Computed values

* amorphous In-Ga-O with In:Ga = 2:1, O atom (bonded to 1 In and 2 Ga; 1.92 Å from the defect) at an O vacancy (charge +2; the missing O was bonded to 2 In and 1 Ga; nearest metals Ga at 2.0 Å, In at 2.3 Å, In at 2.6 Å, Ga at 2.9 Å and Ga at 3.7 Å): HSE06 on r2SCAN geometries (remark: such values missed their lab check; a learned potential made the glass) quadrupole coupling C_Q of ¹⁷O 6.07 MHz
* (0001) face of beta-Si3N4 carrying 6.0 NH2 sites and 6.0 NH sites per nm², band of the C-H stretch of CH2 bonded to C and N (mixed with the symmetric C-H stretch of CH3 bonded to N; the lower in wavenumber of 2 such; 2 modes per cell) at the reacting site before the step N-Hf(NH2)(NEtMe)2* + NH3 → N-Hf(NH2)2(NEtMe)* + HNEtMe (earlier: Hf(NEtMe)4 binds at N-H and loses NEtMe as HNEtMe, then NH3 replaces the grafted group's NEtMe with NH2, releasing HNEtMe), 1.5 nm² cell: rev-vdW-DF2 mean length of the stretching bonds 1.115 Å
* wurtzite-phase Al0.67Sc0.33N(0001) layer between two molybdenum (110) contacts held at the same potential, 8 cation planes thick, ordered alloy with zigzag chains of the rarer cation, bcc Mo strained to fit the film, abrupt single-domain model, with 1/3 N removed and 1/3 O added for each outermost cation at its top interface, polarized away from the top interface: TASK on r2SCAN+rVV10 geometries (remark: the same calculation in HSE06 missed its lab check) electron barrier (interface that the polarization points away from) 1.38 eV, electron barrier (interface that the polarization points toward) 1.78 eV, hole barrier (interface that the polarization points away from) 2.63 eV, hole barrier (interface that the polarization points toward) 2.23 eV
* rutile germanium dioxide [#136], Pt-on-Ge substitution: r2SCAN with HSE06 band edges zero phonon line (electron capture at charge +1) 2.78 eV, relaxation energy (electron capture at charge +1) 0.59 eV, mean phonon energy (electron capture at charge +1) 89 meV, lower bound on the Huang Rhys factor (electron capture at charge +1) 6.6, classical barrier to nonradiative capture (electron capture at charge +1) 2.05 eV, emission width at 300 K (electron capture at charge +1) 0.55 eV
* amorphous InGaZnO4, Ga atom (bonded to 4 O; 3.91 Å from the defect) at an O vacancy holding one H (charge -1; as H on metal; the missing O was bonded to 2 In and 2 Zn; nearest metals Zn at 1.8 Å, Zn at 2.0 Å, In at 2.1 Å, In at 2.6 Å and Zn at 3.8 Å): LAK on r2SCAN geometries (remark: such values missed their lab check; a learned potential made the glass; it may ionize in a larger cell; metals trap two of the electrons, and in HSE06 such forms are almost never as stable as charge +1) quadrupole coupling C_Q of ⁷¹Ga -12.0 MHz
* amorphous In-Ga-Zn oxide (In:Ga:Zn = 3:2:1), O atom (bonded to 3 In and 1 Zn; 3.17 Å from the defect) at interstitial H (charge +1; as a hydroxyl; nearest metals Ga at 2.4 Å, Zn at 2.4 Å, Zn at 2.6 Å, In at 2.6 Å and In at 2.7 Å): r2SCAN meta-GGA (remark: not checked against measurements; a learned potential made the glass; without the cell's charged background, about 0.2 eV higher per unit of positive charge; with the core hole its sign may differ) initial-state O 1s binding-energy shift (relative to its element's mean in the defect-free film) 0.01 eV, initial-state O 1s binding-energy shift (relative to the same atom without the defect) 0.08 eV
* B on Si's site with added H near the interface of Si4O5N2 on Si(001), 3.5 Å into the Si from interface 1: HISS (remark: one site in one model; shallow levels aren't counted) stable charge across the gap of Si 0.00 e
* (-111) face of monoclinic-phase HfO2 hydroxylated to 2.3 terminal and 2.3 bridging OH nm⁻² with 2.3 coadsorbed H2O nm⁻², Si atom (in Cl3Si; bonded to 3 Cl, and to 2 O of the surface) of reacted SiCl4 (split into Cl3Si (on Hf and O) and Cl (with no bond to the surface)), coverage 0.76 per nm²: HSE06 ΔSCF on r2SCAN+rVV10 geometries (remark: not checked against measurements; other products may be lower) core-level Si 2p3/2 binding-energy shift (relative to Si bonded to 4 Cl in gaseous SiCl4) -2.75 eV
* W substituted for Al at the (211) twin boundary of θ-phase CuAl2, substituting for Al 3.3 Å from the boundary plane, one solute atom per 0.74 nm²: r2SCAN meta-GGA (remark: not checked against measurements) segregation energy from a substitutional site in bulk CuAl2 (negative if bound) -0.24 eV
* α-quartz silica, vacancy-Al pair (Vac_O–Al_Si), net spin 1 μB at charge 0 and 0 μB at charge -1: DD-r2SCAN (remark: one charge is never the lowest (negative U)) mass-weighted displacement ΔQ between the charge states (0/-1) 3.03 amu^½ Å, largest displacement of an atom between the charge states (0/-1) 0.41 Å
* the reaction Co(CH2CHCH2)(CO)3* → Co(CH2CHCH)(CO)3* + H* on Co/Si-terminated CoSi(100) precovered with 14.1 Si per nm², 1.56 nm² cell: harmonic transition-state theory on RPBE//rev-vdW-DF2 (remark: the surface itself rearranges) log10 of the reaction probability per collision from the gas (300 °C) -14.9
* YCoSi2 [Cmcm], (011) top surface, current along [100], single crystal with fully diffuse surfaces: r2SCAN + a Boltzmann size-effect model (remark: not checked against measurements; its bulk resistivity comes from a calculation that missed its lab check) square-wire resistivity at 295 K (5 nm wide) 40.6 μΩ cm, square-wire resistivity at 295 K (10 nm wide) 30.0 μΩ cm, square-wire resistivity at 295 K (20 nm wide) 24.7 μΩ cm
* amorphous In-Zn-O with In:Zn = 2:1, O atom (bonded to 3 In and 1 Zn at 2.01 to 2.22 Å), defect-free, quenched sample 5: r2SCAN meta-GGA (remark: such values missed their lab check; a learned potential made the glass; the sign means little, as η is near 1) quadrupole coupling C_Q of ¹⁷O -1.84 MHz, field-gradient asymmetry η 0.93
* clean Cu(111) surface, C atom (bonded to 3 H and C) of intact adsorbed RuCpEt(CO)2, coverage 1.14 per nm²: PBEsol ΔSCF on r2SCAN+rVV10 geometries (remark: not checked against measurements) core-level C 1s binding-energy shift (relative to C bonded to 3 H and C in gaseous RuCpEt(CO)2, after adding the adsorbate-free surface's work function) -0.95 eV
* wurtzite GaN with Mg on 8.33% of the cation sites and Ge on 8.33% of the cation sites, stress-free, one quasi-random Ga40Mg4Ge4N48 cell, uniform polarization reversal through the layered hexagonal structure: r2SCAN+rVV10 volume per cation site (at the transition state) 22.12 Å³, c/a ratio (at the transition state) 1.395, calculated band gap (at the transition state) 1.65 eV
* As2Se3 in non-crystalline form, one H2 molecule, at one cell's lowest site, centred 3.09 Å from the nearest atom of the undisturbed glass, closest contact H to As 3.01 Å, at rest: r2SCAN+rVV10 (remark: a learned potential made the glass) harmonic wavenumber of the guest with the glass held still (highest mode) 4280 cm-1, harmonic wavenumber of the guest with the glass held still (2nd highest mode) 310 cm-1, harmonic wavenumber of the guest with the glass held still (3rd highest mode) 280 cm-1, harmonic wavenumber of the guest with the glass held still (4th highest mode) 220 cm-1, harmonic wavenumber of the guest with the glass held still (5th highest mode) 190 cm-1, harmonic wavenumber of the guest with the glass held still (6th highest mode) 140 cm-1
* non-crystalline In–Ga–Zn oxide with [In]:[Ga]:[Zn] = 1:2:1, O atom (neighbours Ga at 1.81 Å (which has 4 O), In at 2.07 Å (4 O), In at 2.42 Å (6 O); 2.03 Å from the defect) at an O vacancy (charge +2; the missing O was bonded to 1 In and 2 Ga; nearest metals Ga at 2.0 Å, In at 2.4 Å, Ga at 3.0 Å, Ga at 3.1 Å and Ga at 3.2 Å), 1 eV broadening, energy scale calibrated to ZnO's measured peak: LAK with a full core hole on r2SCAN geometries (remark: not checked against measurements; a learned potential made the glass) peak cross-section of the O K-edge absorption (1st of 4 peaks) 1.05 Mb, peak cross-section of the O K-edge absorption (2nd of 4 peaks) 0.69 Mb, peak cross-section of the O K-edge absorption (3rd of 4 peaks) 0.68 Mb, peak cross-section of the O K-edge absorption (4th of 4 peaks) 0.44 Mb
* CHCHCHCHCH adsorbed on the Co/Si termination of CoSi2(110): rev-vdW-DF2 (remark: this method missed its lab check) formation energy (against CH4(g) and H2(g)) 4.92 eV
* coherent epitaxial film of Al0.25Ga0.75N on the (0001) surface of GaN, interstitial H (charge +1; 5.4 Å into the GaN from the interface at the N face (000-1) of GaN; nearest its centre are H at 0.0 Å, N at 1.0 Å and Ga at 2.0 Å) in a stack: PBEsol on HSE06 geometries (remark: atoms' shifts narrowly missed their lab check; one small model of the interface; the alloy is an ordered stand-in) initial-state N 1s binding-energy shift caused by the defect (mean over 2 atoms 2.7 Å from the defect's centre) 0.56 eV
* 4H-SiC [P63mc], Mg on Si's site next to vanadium (V, which isn't a vacancy) on Si's site, 4H polytype, charge -2, spin 1/2, on the quasi-cubic site of Si and the quasi-cubic site of Si, about C1 symmetry, nucleus: Si with 4 C at 1.86 to 1.89 Å, 3.07 Å from the atom with the most spin, mean of 2 alike: r2SCAN on HSE06 geometries (remark: the isotropic part lacks core polarization) isotropic ²⁹Si hyperfine coupling a -39.7 MHz, axial ²⁹Si hyperfine coupling b (A∥ = a + 2b) -1.69 MHz
* amorphous In-Ga-O with In:Ga = 1:2, O atom (bonded to 3 Ga at 1.89 to 1.94 Å), defect-free, quenched sample 5: r2SCAN meta-GGA (remark: such values missed their lab check; a learned potential made the glass) quadrupole coupling C_Q of ¹⁷O 3.29 MHz, field-gradient asymmetry η 0.26
* MoN [Pnma], Rh on N's site: r2SCAN meta-GGA (remark: not checked against measurements; the perfect host can distort, which makes this less sure) solution energy (against bulk Rh and N2) 5.98 eV
* wurtzite gallium nitride [#186], In-B pair (In_Ga–B_Ga), in its lowest form at each charge: DD-r2SCAN (remark: not checked against measurements) lowest principal value of the elastic dipole (positive if it expands the crystal) (charge +1, Fermi level at the valence band top) -2.7 eV, middle principal value of the elastic dipole (positive if it expands the crystal) (charge +1, Fermi level at the valence band top) -0.3 eV, highest principal value of the elastic dipole (positive if it expands the crystal) (charge +1, Fermi level at the valence band top) 7.2 eV
* HfO2 on (001)-oriented Si, Hf atom (bonded to 5 O at 1.99 to 2.08 Å and 1 Cl at 2.73 Å; bonded to the added Cl; 2.5 Å into the amorphous HfO2 from the interface) at a Si dangling bond (backed by three Si) with added Cl (charge 0; at the interface) in a stack: PBEsol ΔSCF on HSE06 geometries (remark: atoms' shifts narrowly missed their lab check; one small model of the interface; without the defect, a final state kept from drawing electrons into an empty level; a final state kept from drawing electrons into an empty level; the frozen core made Hf's shifts 21% too large in test molecules) core-level Hf 4f binding-energy shift (relative to the same atom without the defect) -0.18 eV, initial-state part of the Hf 4f shift (relative to the same atom without the defect) -0.23 eV, final-state (screening) part of the Hf 4f shift (relative to the same atom without the defect) 0.05 eV
* rhombohedral perovskite lanthanum aluminate, Ti-on-Al substitution: r2SCAN meta-GGA distance from the Ti atom to its nearest neighbour, O (charge +1) 1.94 Å, displacement of the Ti atom from the lattice site (charge +1) 0.00 Å, distance from the Ti atom to its nearest neighbour, O (charge 0) 1.99 Å, displacement of the Ti atom from the lattice site (charge 0) 0.00 Å, distance from the Ti atom to its nearest neighbour, O (charge -1) 2.01 Å, displacement of the Ti atom from the lattice site (charge -1) 0.00 Å
* ordered Mg0.125Zn0.875Se [#216], Sb-on-Mg substitution, an ordered alloy: DD-RSH-CAM emission width at 300 K (electron capture at charge +2) 0.37 eV
* gaseous GeCl3(hfac), name: trichloro(hexafluoroacetylacetonato)germane: PBE0-D3(BJ)//ωB97X-D3(BJ) (remark: not checked against measurements) vertical ionization energy 10.44 eV, adiabatic ionization energy 9.74 eV, vertical electron affinity 1.71 eV, adiabatic electron affinity 2.93 eV, anion vertical detachment energy 3.60 eV
* amorphous Ga-Zn-O with Ga:Zn = 2:1, Ga atom (bonded to 4 O; 3.10 Å from the defect) at an O vacancy holding two H (charge +2; as one H on metal and a hydroxyl; the missing O was bonded to 2 Ga and 1 Zn; nearest metals Ga at 1.7 Å, Zn at 2.0 Å, Ga at 2.5 Å, Zn at 2.9 Å and Ga at 3.1 Å): r2SCAN meta-GGA (remark: such values missed their lab check; a learned potential made the glass; includes a lasting rearrangement of the glass) quadrupole coupling C_Q of ⁷¹Ga 11.1 MHz, field-gradient asymmetry η 0.80
* vacant N site near the junction of Si2N2O with the (001) surface of Si, 1.4 Å into the amorphous Si2N2O from interface 1, at a site bonded to 3 Si: r2SCAN meta-GGA (remark: one site in one model; one charge is only metastable; the same calculation in HSE06 missed its lab check) transition level above valence band of Si (+1/0) 1.35 eV
* RuO2 [P42/mnm], Ar migration by the interstitial mechanism: r2SCAN+rVV10 on rescaled r2SCAN geometries (remark: not checked against measurements; run without spin, though r2SCAN would give the crystal moments; the small cell strains the interstitial, raising its energy; reaching this path from the most stable site may cost more) migration barrier for diffusion along [001] (without zero-point energy) 0.51 eV, migration barrier for diffusion along [001] (with zero-point energy from r2SCAN) 0.49 eV
* Ga substituting for Si near the Si3N4/GaN interfaces on both polar faces, 2.8 Å into the amorphous Si3N4 from interface 2, the N face, (000-1), of GaN against Si3N4, at a site bonded to 4 N: TASK (remark: one site in one model; the glass itself may hold the carrier; the same calculation in HSE06 missed its lab check) transition level above valence band of GaN (0/-1) 0.51 eV
* substitutional Al on W sites at the (114)[1-10] symmetric tilt grain boundary of C11b-WSi2, one solute atom per 0.82 nm²: RPBE (remark: not checked against measurements) segregation energy from a substitutional site in bulk WSi2 (negative if bound) (most stable site) -1.62 eV